Computed values

When the (010) surface of ZrTiN2 (C2/m) (4.7 Å thick film) is calculated with GGA-PBEsol, the specific surface energy is 2.90 J/m2. We ran GGA-PBEsol on the (110) surface of chalcopyrite magnesium germanium diphosphide (6.1 Å thick film) and found that its specific surface energy is 0.81 J/m2. When the (100) surface of TiPtSi2 (Pmn2_1) (8.0 Å thick film) is calculated with GGA-PBEsol, the specific surface energy is 1.30 J/m2. We ran BLYP on the (010) surface of Ni2GeSi (Pmc2_1) (11.2 Å thick film) (remark: doubtful: it includes the strain energy of another functional's geometry) and found that its specific surface energy is 1.47 J/m2. We ran GGA-PBE on the (100) surface of LiFeP (P4/nmm) (3.6 Å film) (remark: doubtful) and found that its specific surface energy is 1.60 J/m2. When the (11-20) surface of InGaZnO4 (indium gallium zinc oxide) (R3m) (8.4 Å thick film) is calculated with GGA-PBE, the specific surface energy is 0.96 J/m2. When the (11-20) surface of HgZnTe2 (R3m) (6.7 Å thick film) is calculated with PBE+D3(BJ) (remark: doubtful: it includes the strain energy of another functional's geometry), the specific surface energy is 0.35 J/m2. We ran PET-MAD-S 1.6+D3(BJ) (machine-learned potential) on the (100) surface of InGa2Sb3 (Imm2) (8.8 Å thick film) and found that its specific surface energy is 0.63 J/m2. We ran r²SCAN on the (100) surface of YB4 (P4/mbm) (10.5 Å film) (remark: doubtful: it includes the strain energy of another functional's geometry) and found that its specific surface energy is 2.63 J/m2. We ran GGA-PBEsol on the (110) surface of rock-salt strontium monotelluride (9.4 Å thick film) and found that its specific surface energy is 0.62 J/m2. We ran GGA-PBEsol on the (100) surface of CeFeCoGe2 (I-4m2) (6.0 Å film) (remark: doubtful) and found that its specific surface energy is 1.94 J/m2. We ran rev-vdW-DF2 on the (001) surface of pyrite-type PtBi2 (Pa-3) (10.1 Å film) (remark: doubtful: it includes the strain energy of another functional's geometry) and found that its specific surface energy is 0.75 J/m2. When the (11-20) surface of Si3C2Sn (P3m1) (3.5 Å thick film) is calculated with SevenNet-0 (machine-learned potential), the specific surface energy is 0.37 J/m2. When the (100) surface of Bi2O2Se (bismuth oxyselenide) (I4/mmm) (7.7 Å thick film) is calculated with DFT-LDA, the specific surface energy is 0.72 J/m2. When the (11-20) surface of BaSrF4 (R-3m) (6.4 Å thick film) is calculated with revTPSS (remark: doubtful: it includes the strain energy of another functional's geometry), the specific surface energy is 0.46 J/m2. We ran GGA-PBE on the (010) surface of Nb2WCN2 (Amm2) (4.4 Å film) and found that its specific surface energy is 2.96 J/m2.